Q: What does HISS give for an O vacancy with added H near the interface of Al2O3 on Ga-terminated GaAs(001) (0.1 Å into the amorphous Al2O3 from interface 1, the upper cation-terminated (001) face of GaAs against Al2O3) (remark: one site in one model; a metastable level in HSE06; the same calculation in HSE06 missed its lab check)?
A: The ε(0/-1) − E<sub>VBM</sub>, GaAs is 0.86 eV.

Task: estimate the r²SCAN result for H interstitial near the interface between HfO<sub>2</sub> and Ga-terminated GaAs(001) (0.1 Å into the amorphous HfO2 from interface 2, the lower cation-terminated (001) face of GaAs against HfO2, bonded to 1 O at charge +1, bonded to 1 Ga + 1 Hf at charge -1) (remark: one site in one model; the same calculation in HSE06 missed its lab check).
Answer: ε(+1/-1) − E<sub>VBM</sub>, GaAs 0.72 eV

Q: What does HSE06 give for a near-interface H_i at the GaAs(001)/pseudomorphic Al<sub>0.25</sub>Ga<sub>0.75</sub>As interface (2.8 Å into the Al0.25Ga0.75As from interface 1, bonded to 1 As + 1 Ga at charge +1, bonded to 1 Al at charge -1) (remark: one site in one model; its depth differs with its charge; this method missed its lab check)?
A: The ε(+1/-1) − E<sub>VBM</sub>, GaAs is 0.66 eV, the trap level (+1/-1) below E<sub>C</sub> of GaAs is 0.59 eV, the ε(+1/-1) − E<sub>VBM</sub>, Al<sub>0.25</sub>Ga<sub>0.75</sub>As is 0.80 eV and the trap level (+1/-1) below E<sub>C</sub> of Al<sub>0.25</sub>Ga<sub>0.75</sub>As is 0.77 eV.